Calculated properties

HISS run on H_i near the Si3N4/Al0.25Ga0.75N interfaces (polar faces of Al0.25Ga0.75N), 3.6 Å into the Al0.25Ga0.75N from interface 1, the metal face, (0001), of Al0.25Ga0.75N against Si3N4, bonded to 1 N at charge +1, bonded to 1 Al + 2 Ga at charge -1 (remark: one site in one model; its depth differs with its charge; the same calculation in HSE06 missed its lab check) finished: transition level above valence band of Al0.25Ga0.75N (+1/-1) = 3.45 eV